r²SCAN+rVV10 gives an unsupported 12-cation-layer (011) slab cleaved from ferroelectric o-HfO2 (Pca21) (polar axis c, with 3 H2O taken up on each face and 1 × (H⁺ taken off on the positive face and H⁺ added on the negative face) per 37 Å² cell) (remark: not checked against measurements) a surface energy (mean of both faces, relative to the crystal and free H2O at 0 K) of -0.09 J/m², an energy relative to the bulk monoclinic (P21/c) phase and free H2O at 0 K of 27.2 meV per cation, an energy of the crystal that it was cut from relative to the bulk monoclinic (P21/c) phase of 44.8 meV per cation and an energy change from the bare film (per cell, taking up H2O, negative if favorable) of -11.557 eV.
PBE0-D3(BJ)/SMD//B3LYP-D4 with no outer waters and a literature proton hydration energy predicts that aqueous dissociation ([BiCl(H2O)7]^2+ = [BiCl(OH)(H2O)4]^+ + 2 H2O + H^+) (remark: the same calculation in ωB97M-V/SMD missed its lab check; the method's mean absolute error on like measurements is 4.1 log units) has a pKa at 25 °C of 0.8.
PBEsol ΔSCF on r²SCAN+rVV10 geometries gives an N atom (bonded to 3 Si) of gaseous trisilylamine (SiH3(NSi2H6)) (isolated molecule) a core-level N 1s binding energy (from the vacuum level, calibrated to one measured line) of 404.01 eV and a core-level N 1s binding-energy shift (relative to N bonded to 3 H in gaseous NH3) of -1.51 eV.
scalar-relativistic Hartree-Fock predicts that an isolated pair of neutral Se atoms (lowest electronic state found, relative to the separate atoms) (remark: not checked against measurements) has an interaction energy (0.6 Å apart) of 1056.1 eV, an interaction energy (0.7 Å apart) of 584.4 eV, an interaction energy (0.8 Å apart) of 340.8 eV, an interaction energy (0.9 Å apart) of 210.8 eV, an interaction energy (1 Å apart) of 136.0 eV and an interaction energy (1.1 Å apart) of 89.46 eV.
RPBE on rescaled r²SCAN geometries gives F trapped at a vacancy of N in hexagonal NTa [P-6m2, no. 187] (remark: not checked against measurements) a log10 of the vacancies per host atom needed to trap half of the F (100 °C) of -42.1, a log10 of the vacancies per host atom needed to trap half of the F (400 °C) of -23.8 and a log10 of the vacancies per host atom needed to trap half of the F (800 °C) of -15.3.
B3LYP-D4/C-PCM predicts that the first transition state in the aqueous cleavage of the Si-N bond of Si(NHSiH3)(NH2)2-NH2 (a cluster model of silicon nitride) by HF with H3O⁺ (3 further explicit waters, etchant at 1 mol/L, its parts already together, associative path; at this point: Si-O forms) has a Si-N distance (bond to the leaving group) of 1.675 Å, a magnitude of the imaginary frequency of 64 cm-1, a Si-O distance (forming bond) of 2.666 Å and an angle between the forming bond and the bond to the leaving group of 80 degrees.
PBEsol gives the Cu–vacancy pair moving on the Ti sublattice in osbornite (NTi) (path: the lowest for long-range travel) (remark: a rival form or path lies close; not checked against measurements) a migration barrier at a hydrostatic volume change of -1.5% of 3.199 eV, a migration barrier at a hydrostatic volume change of +1.5% of 2.831 eV, a migration barrier at -2% biaxial strain in the (001) plane in the most favourable orientation of 3.388 eV, a migration barrier at +2% biaxial strain in the (001) plane in the most favourable orientation of 2.701 eV, a migration barrier at -1% strain under uniaxial stress along [100] in the most favourable orientation of 3.133 eV and a migration barrier at +1% strain under uniaxial stress along [100] in the most favourable orientation of 2.932 eV.
HSE06 ΔSCF predicts that an O atom (bonded to 2 Ga at 1.78 to 1.93 Å and 1 Al at 1.92 Å; 2.7 Å from the defect's centre; 0.7 Å into the amorphous InGaZnO4 from the interface) at an O vacancy with added F (charge +1; 2.3 Å into the amorphous InGaZnO4 from the interface) in a stack of Al2O3 on InGaZnO4 (both amorphous) (remark: atoms' shifts narrowly missed their lab check; one small model of the interface) has a core-level O 1s binding-energy shift (relative to the same atom without the defect) of 0.97 eV.
r²SCAN+rVV10 gives one CH4 molecule in non-crystalline SiC hydrogenated to 42 at.% H (cell formula Si40C44H60) (at one cell's bottleneck, centred 1.52 Å from the nearest atom of the undisturbed glass, closest contact H to H 1.77 Å, at the transition state) (remark: the glass is a bond-switching model; a lower path may be missing) a harmonic wavenumber of the guest with the glass held still (highest mode) of 3240 cm-1, a harmonic wavenumber of the guest with the glass held still (2nd highest mode) of 3200 cm-1, a harmonic wavenumber of the guest with the glass held still (3rd highest mode) of 3160 cm-1, a harmonic wavenumber of the guest with the glass held still (4th highest mode) of 3050 cm-1, a harmonic wavenumber of the guest with the glass held still (5th highest mode) of 1550 cm-1 and a harmonic wavenumber of the guest with the glass held still (6th highest mode) of 1540 cm-1.
optB88-vdW//rev-vdW-DF2 gives the reaction MoH2Cp2* → MoHCp2* + H* on Mo(111) (remark: this method puts whole depositions too far uphill) a reaction energy (each species adsorbed separately) of -1.57 eV.
BEEF-vdW on rev-vdW-DF2 geometries gives an ordered monolayer of the carboxylic acid C9H18O2 (R-COOH → RCOO* + ½ H2, R = octyl) on bare Ta(110) (5.21 molecules per nm², 2 per cell) (remark: not checked against measurements; a carboxylate has bent over, and binds through its carbon too) a reaction energy per molecule (from the uncoated surface and the gas, negative if favourable) of -2.73 eV.
PW6B95-D3(BJ)//ωB97X-D3(BJ) gives the gas-phase InF3 + AlH3 ligand-exchange product complex before dissociation into InHF2 and AlH2F (singlet) (remark: not checked against measurements) an enthalpy at 298 K relative to the separated reactants of -378.8 kJ/mol.